Calculated properties

GaAl2PAs2(010) surface (Imm2, #44), 12.0 Å film by DFT-PBE -> electron affinity 4.1 eV
VOF (R-3m, #166) by DFT-PBEsol -> lattice constant a 3.351 Å, lattice constant c 17.62 Å
potassium bismuth sulfide KBiS2 (R-3m, #166), (10-10) surface, 6.0 Å film by DFT-PBE -> surface energy 0.7 J/m²
beta-Si3N4 (P63/m), C substituting for N (site 2 of 2), 1 in 24 by PBE+D3(BJ) -> theoretical widest gap near the Fermi level 2.660 eV, theoretical gap between filled and empty levels 1.024 eV [expt.: undoped Si3N4 (amorphous): band gap = 5.0 eV (approximate value)]
HfZrGe2O8 (I-4), neutral Ge vacancy (site 2 of 2), 24-atom cell by DFT-PBE (remark: doubtful) -> largest spin moment on one atom 0.430 μB
intermetallic TaCu(11-20) surface (R-3m, #166), 9.8 Å film by WC (remark: doubtful: it includes the strain energy of another functional's geometry) -> surface energy 2.3 J/m²
scheelite SrWO4 (I4_1/a, #88), neutral O vacancy (V_O), 24-atom cell by DFT-PBE -> mean outward shift of the defect site's first shell of neighbours 0.066 Å, largest shift of a host atom 0.246 Å
Al3PSb2 (I-4m2, #119) by DFT-PBEsol -> lattice constant a 4.194 Å, lattice constant c 17.79 Å
barium tungsten oxide BaWO4 (C2/c, #15), Cl substitutional on O (Cl_O), 1 in 16 by DFT-r2SCAN -> substitution energy 3.2 eV
MgSnAs2 (R3m), (11-20) surface, 8.6 Å film by DFT-PBEsol -> mean distance to the nearest neighbour 2.555 Å, distance between the film's outermost nuclei 7.417 Å, shortest distance between two atoms 2.490 Å
Sn3S5Se (P3m1), As substituting for Se, 1 in 4 by PET-OMAD-S+D3(BJ) (machine-learned potential) -> substitution energy 1.5 eV
In4Te2SeS (Pm) by DFT (LDA) (remark: doubtful: the gap is so narrow that the bands may be inverted) -> mean electron mass 0.06 electron masses
ZrGe2Si3N8 (Pm, #6) by DFT-PBEsol (remark: doubtful: it includes the strain energy of another functional's geometry) -> energy of formation -0.8 eV per atom
MoSeTe (Pm, #6), 2D sheet, 1 layer by PBE+D3(BJ) -> density of states within about 0.2 eV of the Fermi level 0.283 states/eV per atom
Sn3GeS8 (I-42m, #121) by PET-OMat-S+D3(BJ) (machine-learned potential) -> volume 24 Å³ per atom
SnPbFeTaO6 (F-43m) by DFT-PBEsol (remark: not the ground state) -> volume 13 Å³ per atom
MgZnO2 (R-3m), (10-10) surface, 5.2 Å film by DFT-PBEsol -> surface energy 1.8 J/m²
cubic SrF2 (Fm-3m), Ag substituting for Sr, 1 in 8 by SevenNet-l3i5 (machine-learned potential) -> substitution energy 9.1 eV
hafnium niobium titanium carbide Hf2NbTi2C5 (Imm2, #44) by DFT-PBEsol -> lattice constant a 3.151 Å, lattice constant b 4.466 Å, lattice constant c 15.74 Å, density 9.081 g/cm³, mean distance to the nearest neighbour 2.196 Å, shortest distance between two atoms 2.155 Å
indium aluminum antimonide InAl2Sb3 (P3m1, #156), (11-20) surface, 9.0 Å film by PBE0@PBE -> theoretical band gap 2.0 eV
vacancy-ordered double perovskite Rb2SnCl6 (Fm-3m) by r²SCAN+D3(BJ)-ATM -> energy of formation -1.8 eV per atom [expt.: formation enthalpy = -1529 kJ/mol (single crystal, 298 K)]
Ge (Cmcm), (001) surface, 6.6 Å film, hydrogen-capped by DFT-PBEsol (remark: doubtful: the k-points may have missed a band edge, or a crossing of bands) -> theoretical band gap 0.6 eV
ZnHgSSe(11-20) surface (P3m1, #156), 8.3 Å film by PBE+D3(BJ) (remark: doubtful: it includes the strain energy of another functional's geometry) -> surface energy 0.4 J/m²
hafnium cobalt nickel silicide HfCoNiSi2 (C2/m, #12), (010) surface, 7.4 Å film by WC (remark: doubtful: it includes the strain energy of another functional's geometry) -> surface energy 2.8 J/m²